DFT results

- tetragonal Ga2GeSe in I-42d: DFT (r2SCAN) (remark: without LO-TO splitting) highest zone-center phonon 296 cm⁻¹
- CaRuO4 in I41/a, -0.5% biaxial strain in the (001) plane: DFT (r2SCAN) magnetic moment 0.00 μB per atom
- orthorhombic ordered BeSe0.75S0.25 in Amm2: DFT (PBEsol) highest zone-centre vibration of the computed cell 579.6 cm⁻¹, energy of mixing from BeS and BeSe in the P42/mnm structure 9.800 meV/atom
- MgScPt2Ga2 in P-3m1: PET-MAD-S 1.6 (machine-learned potential) lowest optical phonon at the zone centre (negative if imaginary) 28.95 cm⁻¹
- tetragonal CaRu2SiP in I4mm: hybrid DFT (HSE06) (remark: doubtful: it includes the strain energy of another functional's geometry) formation energy -0.99 eV per atom
- trigonal HfMoS3Te in P3m1, -0.8% biaxial strain in the (0001) plane: HSEsol calculated band gap 0.00 eV
- Pd9In2Sn in P-3m1: PET-OMat-S (machine-learned potential) volume 16.5 Å³ per atom
- orthorhombic VMo5 in Cmmm: hybrid DFT (HSE06) lowest optical phonon at the zone centre (negative if imaginary) 179.8 cm⁻¹
- BaAlGaTe4 in P-42m: DFT (PBEsol) bulk modulus 25 GPa
- orthorhombic ordered In0.75Al0.25P0.75Sb0.25 in Pmm2: optB88-vdW lowest optical phonon at the zone centre (negative if imaginary) 56.91 cm⁻¹
- tetragonal SrCa2LaRh in P4/mmm: r2SCAN+rVV10 formation energy -0.27 eV per atom
- cubic RhRuAl2 in Fm-3m: DFT (LDA) density of states within about 0.2 eV of the Fermi level 0.285 states/eV per atom, mean Fermi velocity 8.075 10⁵ m/s, shear modulus (Hill average) 133.1 GPa, Young's modulus (Hill average) 334.8 GPa, elastic constant C11 413.1 GPa, elastic constant C12 139.4 GPa